{"compound": "CsBa₂O₆At", "space_group": "R3̄, #148", "method": "DFT-HSE06", "elastic stiffness coefficient c13 [GPa]": 17.51, "elastic stiffness coefficient c33 [GPa]": 73.94, "elastic stiffness coefficient c44 [GPa]": 16.03, "VRH Poisson's ratio": 0.314, "polycrystalline P-wave velocity [km/s]": 3.377, "polycrystalline shear wave velocity [km/s]": 1.757}
{"compound": "Zn₅Ga₂S₈", "space_group": "I4̄m2, #119", "method": "DFT-PBEsol", "elastic stiffness coefficient c13 [GPa]": 52.08, "elastic stiffness coefficient c33 [GPa]": 91.01, "elastic stiffness coefficient c44 [GPa]": 47.10, "VRH Poisson's ratio": 0.281, "polycrystalline P-wave velocity [km/s]": 5.151, "polycrystalline shear wave velocity [km/s]": 2.843}